amorphous Ga-Zn oxide (Ga:Zn = 1:5), Zn atom (bonded to 4 O; 2.12 Å from the defect) at an O vacancy (charge +2; the missing O was bonded to 4 Zn; nearest metals Zn at 2.1 Å, Zn at 2.4 Å, Zn at 2.5 Å, Zn at 2.5 Å and Zn at 3.0 Å); DFT (r2SCAN) (remark: such values missed their lab check; a learned potential made the glass); ⁶⁷Zn NQCC (C_Q) -20.5 MHz; asymmetry η_Q of the quadrupole coupling tensor 0.68
amorphous oxide of Ga and Zn in the atomic ratio 2:1, Zn atom (bonded to 5 O at 1.93 to 2.46 Å), pristine structure from quench run 7; DFT (r2SCAN) (remark: such values missed their lab check; a learned potential made the glass); ⁶⁷Zn NQCC (C_Q) -14.5 MHz; asymmetry η_Q of the quadrupole coupling tensor 0.35
amorphous oxide of In and Zn in the atomic ratio 2:1, Zn atom (bonded to 5 O at 1.91 to 2.36 Å), pristine structure from quench run 8; DFT (r2SCAN) (remark: such values missed their lab check; a learned potential made the glass); ⁶⁷Zn NQCC (C_Q) -22.7 MHz; asymmetry η_Q of the quadrupole coupling tensor 0.25
amorphous oxide of In and Zn in the atomic ratio 1:3, Zn atom (bonded to 4 O; 2.79 Å from the defect) at an O vacancy with one H 3.5 Å away (charge -1; as H on metal; the missing O was bonded to 1 In and 3 Zn; the metals nearest to the vacant site are Zn at 1.5 Å, Zn at 2.0 Å, Zn at 2.1 Å, In at 2.1 Å and In at 3.5 Å); DFT (r2SCAN) (remark: such values missed their lab check; a learned potential made the glass; it may ionize in a larger cell; metals trap two of the electrons, and in HSE06 such forms are almost never as stable as charge +1); ⁶⁷Zn NQCC (C_Q) 30.4 MHz; asymmetry η_Q of the quadrupole coupling tensor 0.41
amorphous oxide of In and Zn in the atomic ratio 1:5, Zn atom (bonded to 4 O; 3.52 Å from the defect) at an O vacancy holding two H (charge 0; as two H on metals; the missing O was bonded to 4 Zn; nearest metals Zn at 1.9 Å, Zn at 1.9 Å, Zn at 2.3 Å, Zn at 2.4 Å and Zn at 3.1 Å); LAK on r2SCAN geometries (remark: such values missed their lab check; a learned potential made the glass; the sign means little, as η is near 1); ⁶⁷Zn NQCC (C_Q) 14.5 MHz
amorphous InGaZnO4 (cooled at 3 K/ps), Zn atom (neighbours O at 1.93, 2.02, 2.04 and 2.25 Å; H at 1.82 Å; nearest metal In at 2.80 Å; 1.82 Å from the defect) at an O vacancy with one H 2.2 Å away (charge -1; as H on metal; the missing O was bonded to 1 In, 1 Ga and 2 Zn; the metals nearest to the vacant site are Ga at 1.7 Å, Zn at 1.8 Å, Zn at 2.3 Å, In at 2.4 Å and Zn at 2.9 Å); HSE06 on r2SCAN geometries (remark: such values missed their lab check; a learned potential made the glass; metals trap two of the electrons, and in HSE06 such forms are almost never as stable as charge +1); ⁶⁷Zn NQCC (C_Q) -19.5 MHz; asymmetry η_Q of the quadrupole coupling tensor 0.18
amorphous oxide with a metal composition of In:Ga:Zn = 1:4:1, Zn atom (bonded to 4 O; 2.73 Å from the defect) at an O vacancy (charge +2; the missing O was bonded to 1 In, 2 Ga and 1 Zn; nearest metals In at 2.4 Å, Ga at 2.5 Å, Zn at 2.7 Å, Ga at 2.8 Å and Zn at 3.2 Å); LAK on r2SCAN geometries (remark: such values missed their lab check; a learned potential made the glass; includes a lasting rearrangement of the glass); ⁶⁷Zn NQCC (C_Q) 39.7 MHz
amorphous oxide with a metal composition of In:Ga:Zn = 1:3:2, Zn atom (bonded to 4 O; 2.14 Å from the defect) at an O vacancy (charge +2; the missing O was bonded to 1 In, 1 Ga and 2 Zn; nearest metals Ga at 2.0 Å, Zn at 2.1 Å, Zn at 2.5 Å, In at 2.7 Å and Ga at 3.5 Å); DFT (r2SCAN) (remark: such values missed their lab check; a learned potential made the glass; includes a lasting rearrangement of the glass); ⁶⁷Zn NQCC (C_Q) 29.7 MHz; asymmetry η_Q of the quadrupole coupling tensor 0.27
amorphous Ga-Zn oxide (Ga:Zn = 1:2), Zn atom (neighbours O at 1.92, 1.99, 2.06 and 2.27 Å; nearest metal Ga at 2.84 Å; 2.79 Å from the defect) at interstitial H (charge +1; as a hydroxyl; nearest metals Zn at 2.3 Å, Zn at 2.5 Å, Ga at 2.6 Å, Zn at 2.8 Å and Ga at 2.9 Å); HSE06 on r2SCAN geometries (remark: such values missed their lab check; a learned potential made the glass; includes a lasting rearrangement of the glass); ⁶⁷Zn NQCC (C_Q) 32.9 MHz; asymmetry η_Q of the quadrupole coupling tensor 0.84
amorphous Ga-Zn oxide (Ga:Zn = 1:1), Zn atom (bonded to 4 O; 3.97 Å from the defect) at an O vacancy holding two H (charge +2; as one H on metal and a hydroxyl; the missing O was bonded to 2 Ga and 1 Zn; nearest metals Zn at 1.7 Å, Ga at 1.8 Å, Ga at 3.0 Å, Ga at 3.1 Å and Ga at 3.6 Å); LAK on r2SCAN geometries (remark: such values missed their lab check; a learned potential made the glass; includes a lasting rearrangement of the glass); ⁶⁷Zn NQCC (C_Q) 15.7 MHz
amorphous oxide with a metal composition of In:Ga:Zn = 2:1:1, Zn atom (bonded to 4 O; to 5 O without the defect; 2.30 Å from the defect) at an O vacancy with one H 2.9 Å away (charge -1; as H on metal; the missing O was bonded to 2 In, 1 Ga and 1 Zn; the metals nearest to the vacant site are Ga at 1.6 Å, In at 1.9 Å, Zn at 2.3 Å, In at 2.3 Å and Zn at 3.0 Å); DFT (r2SCAN) (remark: such values missed their lab check; a learned potential made the glass; it may ionize in a larger cell; metals trap two of the electrons, and in HSE06 such forms are almost never as stable as charge +1); ⁶⁷Zn NQCC (C_Q) -14.1 MHz; asymmetry η_Q of the quadrupole coupling tensor 0.04
amorphous oxide with a metal composition of In:Ga:Zn = 1:1:2, Zn atom (bonded to 5 O at 1.97 to 2.18 Å), pristine structure from quench run 7; HSE06 on r2SCAN geometries (remark: such values missed their lab check; a learned potential made the glass); ⁶⁷Zn NQCC (C_Q) 19.0 MHz
amorphous oxide of In and Zn in the atomic ratio 1:1, Zn atom (bonded to 4 O; 3.25 Å from the defect) at interstitial H (charge +1; as a hydroxyl; nearest metals In at 2.6 Å, In at 2.7 Å, In at 2.8 Å, Zn at 3.0 Å and In at 3.1 Å); HSE06 on r2SCAN geometries (remark: such values missed their lab check; a learned potential made the glass; the sign means little, as η is near 1); ⁶⁷Zn NQCC (C_Q) -28.3 MHz
amorphous oxide with a metal composition of In:Ga:Zn = 2:1:2, Zn atom (bonded to 4 O; 3.85 Å from the defect) at an O vacancy (charge 0; the missing O was bonded to 2 In and 1 Ga; nearest metals In at 1.5 Å, In at 2.0 Å, Ga at 2.1 Å, Ga at 3.2 Å and Zn at 3.4 Å); DFT (r2SCAN) (remark: such values missed their lab check; a learned potential made the glass); ⁶⁷Zn NQCC (C_Q) 27.3 MHz; asymmetry η_Q of the quadrupole coupling tensor 0.48
amorphous In-Ga-Zn oxide (In:Ga:Zn = 2:1:3), Zn atom (bonded to 4 O at 1.94 to 1.97 Å), defect-free, quenched sample 6; DFT (r2SCAN) (remark: such values missed their lab check; a learned potential made the glass); ⁶⁷Zn NQCC (C_Q) 17.7 MHz; asymmetry η_Q of the quadrupole coupling tensor 0.72
amorphous oxide of In and Zn in the atomic ratio 1:2, Zn atom (bonded to 4 O at 1.91 to 2.04 Å), pristine structure from quench run 7; HSE06 on r2SCAN geometries (remark: such values missed their lab check; a learned potential made the glass); ⁶⁷Zn NQCC (C_Q) -22.4 MHz
amorphous oxide with a metal composition of In:Ga:Zn = 5:1:6, Zn atom (bonded to 5 O; 3.16 Å from the defect) at an O vacancy holding one H (charge -1; as H on metal; the missing O was bonded to 2 In and 1 Ga; nearest metals Ga at 1.6 Å, In at 1.7 Å, In at 2.4 Å, Zn at 3.3 Å and Zn at 3.7 Å); LAK on r2SCAN geometries (remark: such values missed their lab check; a learned potential made the glass; it may ionize in a larger cell; metals trap two of the electrons, and in HSE06 such forms are almost never as stable as charge +1); ⁶⁷Zn NQCC (C_Q) -26.3 MHz
amorphous oxide with a metal composition of In:Ga:Zn = 3:2:1, Zn atom (bonded to 4 O; 3.64 Å from the defect) at an O vacancy (charge 0; the missing O was bonded to 1 In, 1 Ga and 1 Zn; nearest metals In at 1.8 Å, Ga at 2.5 Å, Zn at 2.6 Å, Zn at 2.7 Å and In at 3.3 Å); LAK on r2SCAN geometries (remark: such values missed their lab check; a learned potential made the glass; it may ionize in a larger cell; the sign means little, as η is near 1); ⁶⁷Zn NQCC (C_Q) 18.7 MHz
amorphous oxide with a metal composition of In:Ga:Zn = 1:3:6, Zn atom (bonded to 4 O; 3.92 Å from the defect) at an O vacancy with one H 2.5 Å away (charge -1; as H on metal; the missing O was bonded to 1 Ga and 2 Zn; the metals nearest to the vacant site are Zn at 1.3 Å, Ga at 1.7 Å, Ga at 2.8 Å, Zn at 2.9 Å and Zn at 3.4 Å); LAK on r2SCAN geometries (remark: such values missed their lab check; a learned potential made the glass; metals trap two of the electrons, and in HSE06 such forms are almost never as stable as charge +1); ⁶⁷Zn NQCC (C_Q) -18.6 MHz
amorphous In-Ga-Zn oxide (In:Ga:Zn = 2:3:1), Zn atom (bonded to 4 O; 2.91 Å from the defect) at an O vacancy holding one H (charge -1; as H on metal; the missing O was bonded to 2 In and 1 Ga; nearest metals In at 1.6 Å, Ga at 2.4 Å, In at 2.4 Å, Ga at 2.8 Å and Zn at 3.1 Å); LAK on r2SCAN geometries (remark: such values missed their lab check; a learned potential made the glass; metals trap two of the electrons, and in HSE06 such forms are almost never as stable as charge +1); ⁶⁷Zn NQCC (C_Q) 11.4 MHz
amorphous oxide with a metal composition of In:Ga:Zn = 1:1:4, Zn atom (bonded to 4 O at 1.93 to 1.98 Å), pristine structure from quench run 5; DFT (r2SCAN) (remark: such values missed their lab check; a learned potential made the glass); ⁶⁷Zn NQCC (C_Q) -17.0 MHz; asymmetry η_Q of the quadrupole coupling tensor 0.53